When EtOH adsorbed on α-cristobalite SiO2(101) with 4.9 single silanols per nm² (coverage 0.61 per nm², intact) is calculated with r2SCAN+rVV10, the E_def(surface) is 0.26 eV, the distortion energy of the adsorbate, E_dist,ads is 0.02 eV, the adsorbate-slab interaction energy, excluding deformation energies is -1.15 eV and the nonlocal dispersion contribution to the adsorption energy is -0.14 eV.
We ran r2SCAN+rVV10 on the reaction MoO2Br2 → MoO2Br* + Br* at a full inhibitor layer of butanethiol (bound by BuSH → C4H9S* + ½ H2; 5.6 per nm²) on clean TiN(100) surface (slab cell with a surface area of 1.78 nm²) (remark: not checked against measurements; other bonds change too; the inhibitors move aside, over an unknown barrier; the reference layer relaxed to a lower form) and found that its reaction energy from the separated reactants to the adsorbed products is -1.38 eV.
We ran CCSD(T)-corrected RPA+rSE//r2SCAN+rVV10 on H2S adsorbed on amorphous Si3N4 with 4.3 NH2 and 4.3 NH per nm² (coverage 0.86 per nm², intact) (remark: not checked against measurements; one small patch, and a learned potential made the glass; the surface is metastable, as it has a lower form) and found that its adsorption energy, negative when adsorption is favourable is -0.41 eV.
We ran r2SCAN-D4/SMD//B3LYP-D4 with no outer waters on the displacement of 2 H2O from [Ru(C2H4NO2)(H2O)4]²⁺(aq) by C2H4NO2⁻(aq) to form [Ru(C2H4NO2)2(H2O)2]⁺(aq) (ligand, in any protonation state: glycinate) (remark: the same calculation in ωB97M-V/SMD missed its lab check; the method's mean absolute error on like measurements is 8.8 log units) and found that its log10 of the association constant at 25 °C is 23.7.
We ran BEEF-vdW on rescaled rev-vdW-DF2 geometries on Al_Ru in Ru(0001) (site depth 2.1 Å) (remark: the same calculation in rev-vdW-DF2 missed its lab check on pure metals) and found that its substitution energy E_sub (Al on the Ru site, elemental solid reference states) is -0.92 eV and its segregation energy relative to the equivalent site 4.2 Å below the surface (negative if this site is favored) is -0.25 eV.
We ran optB88-vdW//rev-vdW-DF2 on the elementary step NH3* → NH2* + H* on F-covered Mo(110) with 10.7 preadsorbed F atoms per nm² (lateral cell area: 1.12 nm²) (remark: not checked against measurements; the layer has a lower arrangement that the search missed) and found that its reaction energy at infinite separation of the adsorbed species is -0.42 eV.
We ran ωB97M-V//ωB97X-D3(BJ) on SOCl2⁻ formation by electron attachment to gas-phase SO2Cl2 with loss of a neutral oxygen atom (remark: not checked against measurements) and found that its thermochemical onset at 0 K is 1.53 eV.
When interstitial C next to interstitial F in 4H-SiC (P63mc) (4H polytype, charge -2, spin 1/2, about Cs symmetry) is calculated with r2SCAN on HSE06 geometries, the total carbon spin population is 0.78 electrons, the total fluorine spin population is 0.00 electrons and the total silicon spin population is 0.22 electrons.